Simulation summary

Crystal & Case & Method & Remark & Energy change on moving the solute from a substitutional site in bulk Ru to the segregation site [eV] \\
\hline
V at the symmetric [1-100] tilt grain boundary with (11-22) boundary plane in hcp Ru & most open Ru substitutional site, solute coverage 1/0.95 nm⁻² & r2SCAN meta-GGA & this method missed its lab check & -0.09 \\